Computed values

AsK$_{2}$Na (P6$_{3}$/mmc, No. 194) by a model fitted to full electron-phonon transport (PBEsol, on bands fitted to HSE06's) => n-type PF_max (averaged over directions, model fitted to full electron-phonon matrix elements) 8.7 μW/(cm K²)
AlCuTe$_{4}$Zn$_{2}$ (I-42m, No. 121) by a model fitted to full electron-phonon transport (PBEsol, on bands fitted to HSE06's) => n-type PF_max (averaged over directions, model fitted to full electron-phonon matrix elements) 9.6 μW/(cm K²)
CdTe$_{2}$Zn (I-42d, No. 122), carriers: electrons by a model fitted to full electron-phonon transport (PBEsol, on bands fitted to HSE06's, with spin-orbit coupling) => n-type PF_max (averaged over directions, model fitted to full electron-phonon matrix elements) 8.9 μW/(cm K²)
BaBr$_{3}$Cs (R3c, No. 161) by a model fitted to full electron-phonon transport (PBEsol, on bands fitted to HSE06's) => n-type PF_max (averaged over directions, model fitted to full electron-phonon matrix elements) 1.4 μW/(cm K²)
cadmium germanium phosphide chalcopyrite, carriers: electrons by a model fitted to full electron-phonon transport (PBEsol, on bands fitted to HSE06's) => n-type PF_max (averaged over directions, model fitted to full electron-phonon matrix elements) 17 μW/(cm K²)
Cd$_{2}$SSe (P3m1, No. 156) by a model fitted to full electron-phonon transport (PBEsol, on bands fitted to HSE06's) => n-type PF_max (averaged over directions, model fitted to full electron-phonon matrix elements) 4.7 μW/(cm K²)
BaBr$_{4}$Rb$_{2}$ (I-42d, No. 122) by a model fitted to full electron-phonon transport (PBEsol, on bands fitted to HSE06's) => n-type PF_max (averaged over directions, model fitted to full electron-phonon matrix elements) 1.6 μW/(cm K²)
Ag$_{2}$Se$_{3}$Si (Cc, No. 9) by a model fitted to full electron-phonon transport (PBEsol, on bands fitted to HSE06's, with spin-orbit coupling) => n-type PF_max (averaged over directions, model fitted to full electron-phonon matrix elements) 7.3 μW/(cm K²)
Nd$_{2}$O$_{4}$ (C2/m, No. 12) by a model fitted to full electron-phonon transport (PBEsol, on bands fitted to HSE06's) => n-type PF_max (averaged over directions, model fitted to full electron-phonon matrix elements) 4.6 μW/(cm K²)
sodium tetrachloroindate (C2/m, No. 12) by a model fitted to full electron-phonon transport (PBEsol, on bands fitted to HSE06's) => n-type PF_max (averaged over directions, model fitted to full electron-phonon matrix elements) 1.5 μW/(cm K²)
zinc-blende GaAs (F-43m) by a model fitted to full electron-phonon transport (PBEsol, on bands fitted to HSE06's) => n-type PF_max (averaged over directions, model fitted to full electron-phonon matrix elements) 29 μW/(cm K²)
chalcopyrite lithium indium diselenide (I-42d, No. 122) by a model fitted to full electron-phonon transport (PBEsol, on bands fitted to HSE06's) => n-type PF_max (averaged over directions, model fitted to full electron-phonon matrix elements) 4.2 μW/(cm K²)
molybdenite (molybdenum disulfide) (P6$_{3}$/mmc, No. 194) by a model fitted to full electron-phonon transport (PBEsol, on bands fitted to HSE06's, with spin-orbit coupling) => n-type PF_max (averaged over directions, model fitted to full electron-phonon matrix elements) 60 μW/(cm K²)
calcite-type ScBO3 (R-3c) by a model fitted to full electron-phonon transport (PBEsol, on bands fitted to HSE06's) => n-type PF_max (averaged over directions, model fitted to full electron-phonon matrix elements) 11 μW/(cm K²)
KMgP (P4/nmm, No. 129) by a model fitted to full electron-phonon transport (PBEsol, on bands fitted to HSE06's) => n-type PF_max (averaged over directions, model fitted to full electron-phonon matrix elements) 3.1 μW/(cm K²)
AgAlMg$_{2}$Te$_{4}$ (I-42m, No. 121) by a model fitted to full electron-phonon transport (PBEsol, on bands fitted to HSE06's) => n-type PF_max (averaged over directions, model fitted to full electron-phonon matrix elements) 6.1 μW/(cm K²)
GeO$_{4}$Sn (Cmmm, No. 65) by a model fitted to full electron-phonon transport (PBEsol, on bands fitted to HSE06's) => n-type PF_max (averaged over directions, model fitted to full electron-phonon matrix elements) 4.9 μW/(cm K²)
cobalt antimony sulfide (P2$_{1}$3, No. 198) by a model fitted to full electron-phonon transport (PBEsol, on bands fitted to HSE06's, with spin-orbit coupling) (remark: not converged) => n-type PF_max (averaged over directions, model fitted to full electron-phonon matrix elements) 30 μW/(cm K²)
calcite-type gallium borate (R-3c, No. 167), carriers: electrons by a model fitted to full electron-phonon transport (PBEsol, on bands fitted to HSE06's) => n-type PF_max (averaged over directions, model fitted to full electron-phonon matrix elements) 3.5 μW/(cm K²)
spinel cadmium indate by a model fitted to full electron-phonon transport (PBEsol, on bands fitted to HSE06's) => n-type PF_max (averaged over directions, model fitted to full electron-phonon matrix elements) 4.6 μW/(cm K²)
zinc cyanamide (I-42d, No. 122) by a model fitted to full electron-phonon transport (PBEsol, on bands fitted to HSE06's) (remark: not converged) => n-type PF_max (averaged over directions, model fitted to full electron-phonon matrix elements) 2.6 μW/(cm K²)
AlInN$_{2}$ (Pmc2$_{1}$, No. 26) by a model fitted to full electron-phonon transport (PBEsol, on bands fitted to HSE06's) => n-type PF_max (averaged over directions, model fitted to full electron-phonon matrix elements) 10 μW/(cm K²)
chalcopyrite silver gallium sulfide by a model fitted to full electron-phonon transport (PBEsol, on bands fitted to HSE06's) => n-type PF_max (averaged over directions, model fitted to full electron-phonon matrix elements) 5.3 μW/(cm K²)
Ag2S3 (Fdd2) by a model fitted to full electron-phonon transport (PBEsol, on bands fitted to HSE06's, with spin-orbit coupling) => n-type PF_max (averaged over directions, model fitted to full electron-phonon matrix elements) 5.7 μW/(cm K²)